crystal  space group  functional  remark  result
SnGe2Si3N8  Cc  DFT (PBEsol)  doubtful  harmonic average of the effective mass of holes over crystal directions 1.377 mₑ
tetragonal RbAgI2  I-4m2  DFT (PBEsol)  -  harmonic average of the effective mass of holes over crystal directions 0.569 mₑ; G_Hill 6.38 GPa; Young's modulus (Voigt–Reuss–Hill average) 17.20 GPa; elastic modulus C11 29.57 GPa; elastic modulus C12 9.38 GPa